Calculated properties

single Rh adatom on bare bixbyite In2O3(111), including any reaction with the surface
functional: rev-vdW-DF2
remark: the same calculation in r2SCAN+rVV10 missed its lab check; it reacts with the surface, and a lower structure may well be missing
binding energy relative to the free atom (positive = bound): 3.25 eV